DFT results

CdHg3Se3Te (space group Amm2) | revTPSS | calculated energy band gap 0.00 eV
Hf2Zr2SSe7 (space group P3m1), +1.5% biaxial strain in the (0001) plane | rev-vdW-DF2 | calculated energy band gap 0.34 eV
Cu2ZnGeTe4 (space group I-4) | vdW-DF | calculated energy band gap 0.00 eV
KAlSeS (space group C2) | PBE0 | calculated energy band gap 4.72 eV
Ta2VFe3 (space group R-3m), +4.5% biaxial strain in the (0001) plane | DFT-r2SCAN (remark: doubtful) | calculated energy band gap 0.00 eV
Ga5N2PSb2 (space group R3m) | DFT-HSE06 | calculated energy band gap 0.00 eV
CaMgAg2Al2 (space group P-3m1, trigonal) | DFT-r2SCAN | calculated energy band gap 0.00 eV
SrPdCuGe2 (space group I-4m2) | DFT-HSE06 | calculated energy band gap 0.00 eV
Cu2CdSnO4 (space group C2, monoclinic) | rev-vdW-DF2 | calculated energy band gap 0.00 eV
Ru3Cu7 (space group Cm, monoclinic) | DFT-HSE06 | calculated energy band gap 0.00 eV
Ba3As2S8 (space group P-3m1, trigonal) | DD-r2SCANH | calculated energy band gap 2.73 eV
Co2Pt2Ni3 (space group C2/m, monoclinic), +2.4% uniaxial strain along [010], other dimensions held | DFT-HSE06 (remark: doubtful: it relaxed to a cell whose proportions differ from the given one's by over 8%) | calculated energy band gap 0.00 eV